Simulation summary

When Mg₄Pd₃ intermetallic (R3̄, rhombohedral) is calculated with r2SCAN, the formation energy from the elements is -0.6 eV/atom.
We ran r2SCAN on NaIrF₅ (sodium iridium fluoride) (C2/c, monoclinic) (remark: the magnetic order is undecided) and found that its largest local moment is 0.49 μB, its saturation magnetisation μ_0M_s is 0.00 T and its energetic preference for ferromagnetism over the lowest-lying alternative ordering is -1 meV per magnetic atom.
When the (114) facet of Mn₃Al₅ intermetallic (I4/mmm, tetragonal) is calculated with r2SCAN, the workfunction is 4.5 eV.
We ran r2SCAN on La₂Ni intermetallic (Pnma, orthorhombic) and found that its total magnetic moment per atom is 0.0 μB per atom.
When Li₂Ta₃N₅ (lithium tantalum nitride) (C2/m, monoclinic) is calculated with r2SCAN, the D_calc is 10.49 g/cc, the decomposition energy ΔEd (compound minus competing phases) is 20 meV atom⁻¹, the cohesive energy Ec is 6.39 eV/atom and the N(EF) is 0.15 per eV per atom.
We ran r2SCAN on the (130) facet of La₂GdO₃ (lanthanum gadolinium oxide) (Immm, orthorhombic) and found that its workfunction is 2.7 eV.
We ran r2SCAN on PrNiO3 (R-3c) and found that its bulk modulus is 193 GPa.
When AgCu2SbTe4 (I-4) is calculated with r2SCAN+rVV10, the theoretical E_gap is 0.0 eV.
We ran r2SCAN, Reuss's bound at 300 K on TiVGaC (P63mc) and found that its r2SCAN Reuss-averaged bulk modulus at room temperature is 162.2 GPa.
We ran r2SCAN on ordered Mg₀.₂₅Cd₀.₂₅Zn₀.₅Se (I4̄, tetragonal) and found that its atomic volume is 25 Å^3/atom.
When Hf₃CuGa₃ intermetallic (C2/m, monoclinic) is calculated with r2SCAN, the elastic shear modulus is 77.3 GPa and the elastic modulus is 195 GPa.
We ran r2SCAN on GdZnGa intermetallic (P6₃/mmc, hexagonal) and found that its elastic shear modulus is 54.5 GPa and its elastic modulus is 132 GPa.
When Tl₂SnSb₂S₆ (P3̄, trigonal) is calculated with HSE06 with spin-orbit coupling, the theoretical E_gap is 1.7 eV.
When orthorhombic perovskite HoGaO₃ is calculated with r2SCAN, the D_calc is 8.66 g/cc and the decomposition energy ΔEd (compound minus competing phases) is 27 meV atom⁻¹.
We ran r2SCAN on BaP₃ (barium phosphide) (P2₁/c, monoclinic) and found that its elastic shear modulus is 25 GPa and its elastic modulus is 62 GPa.
We ran r2SCAN+rVV10 on Sb₆O₁₃ (010) (Cm, monoclinic) and found that its ionization energy is 5.8 eV.